{"formula": "CoPt3Cu2", "sg": "Pmm2", "case": "neutral Co-on-Pt antisite (next to 4 Co, 1 Cu and 7 Pt), 36-atom cell", "xc": "r²SCAN+rVV10", "electronic density of states near the Fermi level (within about 0.4 eV) [states/eV per atom]": 0.770, "spin polarization P close to the Fermi level [%]": -29.80, "total spin moment ms of the cell [μB]": 17.46, "largest local magnetic moment (spin contribution) [μB]": 2.198}
{"formula": "Ca2CuGa3Al4", "sg": "C222", "case": "Hg substituting for Ga (5-fold site), 1 in 9", "xc": "DFT-r2SCAN", "electronic density of states near the Fermi level (within about 0.4 eV) [states/eV per atom]": 0.253}